Simulation summary

Crystal; Symmetry; System; Method; Remark; Result; expt.
Sc2Nb2AlC2Cl; P63/mmc; -; DFT (PBEsol); -; energy of formation -0.92 eV/atom; -
Ca10(O2)(PO4)6; P1; -; r2SCAN meta-GGA; -; volume 12.6 Å³/atom; -
CdGa2SnN4; I-4; -; r2SCAN meta-GGA; -; bulk modulus 164 GPa; -
YOs3Be2Al6; P6/mmm; -; r2SCAN meta-GGA; -; net moment 0.00 μB/atom; -
BeSnP2; P-4m2; -; r2SCAN+rVV10; -; "shear modulus 53 GPa; Young's modulus 131 GPa"; -
MnAl; Pmma; (100)-oriented surface; r2SCAN meta-GGA; -; surface energy 1.56 J/m2; -
Co2VAl; Fm-3m; -; r2SCAN meta-GGA; -; net moment 0.50 μB/atom; saturation moment per atom 0.412 μB (L2_1/B2, partial B2 disorder)
CsRhGeSeS3; R-3; -; HSE06 hybrid DFT; -; theoretical band gap 2.11 eV; -
ordered MgIn0.5Al1.5Te2Se2; P2; (100)-oriented surface; r2SCAN+rVV10; -; surface energy 0.66 J/m2; -
KSr2Ni2Ir4Ge2Si2As2; I4/mmm; -; r2SCAN meta-GGA; -; "mean surface energy of the equilibrium shape 0.68 J/m²; share of the equilibrium shape on its main form of face 59 %; flatness of the equilibrium shape 3.23; elongation of the equilibrium shape 1; sphericity of the equilibrium shape 0.73; formation energy of a 5 nm particle -0.536 eV per atom"; -
NaAg2O4; I41/a; -; r2SCAN meta-GGA; the magnetic order is undecided; "largest atomic moment 0.20 μB; magnetisation 0.12 T; size of the spin polarisation at Fermi level 100 %; lead of parallel spins over the best other order 3 meV per magnetic atom"; -
AgAuSc2O4; Pbcm; (010)-oriented surface; r2SCAN+rVV10; -; ionization energy 5.41 eV; -
Sc3B5Sb; P-3m1; -; r2SCAN meta-GGA; -; net moment 0.00 μB/atom; -
HfTaC2; R-3m; (10-14) surface; r2SCAN meta-GGA; -; adsorption energy of N by r2SCAN 0.30 eV; -
NaAlTe2; Pna21; -; r2SCAN+rVV10; -; volume 31.6 Å³/atom; -
ZnInAsTe; Cc; -; G0W0 with spin-orbit coupling; -; theoretical band gap 1.16 eV; -